Q: What does BEEF-vdW give for GaSbSeTe2 in C2/m?
A: The energy of formation is -0.3 eV per atom.

Task: estimate the MACE-MPA-0 (machine-learned potential) result for the yttrium zirconium phosphide Y2ZrP3 in I4/mmm, tetragonal.
Answer: energy of formation -1.5 eV per atom

Task: estimate the optB88-vdW result for ordered CaTe0.25Se0.75 in R-3m, rhombohedral.
Answer: energy of formation -2.1 eV per atom

Q: What does vdW-DF-cx give for Hf2N2O in C2/m, monoclinic (remark: doubtful: it includes the strain energy of another functional's geometry)?
A: The energy of formation is -2.4 eV per atom.

Q: What does DFT-PBEsol give for intermetallic MgLaPt2Al2 in P-3m1, trigonal?
A: The energy of formation is -0.9 eV per atom.

Task: estimate the DFT (r2SCAN) result for intermetallic MgLaCoAl2 in P4/mmm, tetragonal.
Answer: energy of formation -0.3 eV per atom

Task: estimate the hybrid DFT (HSE06) result for TaW3Mo3Al in R3 (remark: doubtful: it includes the strain energy of another functional's geometry).
Answer: energy of formation 0.0 eV per atom

Task: estimate the GAM result for ordered Cd0.5Hg0.5Se in Cm, monoclinic.
Answer: energy of formation -0.3 eV per atom

Q: What does SevenNet-0 (machine-learned potential) give for PdRb2F2Br2 in Pmm2, orthorhombic?
A: The energy of formation is -1.7 eV per atom.

Q: What does hybrid DFT (HSE06) give for Sn3Rh3Zr3Li2Na in Imm2, orthorhombic?
A: The energy of formation is -0.8 eV per atom.

Q: What does DFT (LDA) give for the sodium zinc fluoride Na3ZnF6 in R3, rhombohedral (remark: doubtful: it includes the strain energy of another functional's geometry)?
A: The energy of formation is -2.5 eV per atom.

Q: What does PET-OMat-S (machine-learned potential) give for the rubidium potassium indium iodide Rb2KInI4 in P2/m, monoclinic?
A: The energy of formation is -1.3 eV per atom.

Q: What does mBEEF give for intermetallic Ta3Au2 in I4/mmm, tetragonal?
A: The energy of formation is -0.2 eV per atom.

Task: estimate the PET-OMat-S+D3(BJ) (machine-learned potential) result for Hg6S5Se in C222, orthorhombic.
Answer: energy of formation -0.2 eV per atom

Q: What does hybrid DFT (HSE06) give for the titanium molybdenum silicide Ti5MoSi2 in P-4m2, tetragonal (remark: doubtful: it includes the strain energy of another functional's geometry)?
A: The energy of formation is -0.4 eV per atom.

Task: estimate the DFT-PBEsol result for intermetallic CoInSn4 in P4/mmm, tetragonal.
Answer: energy of formation 0.0 eV per atom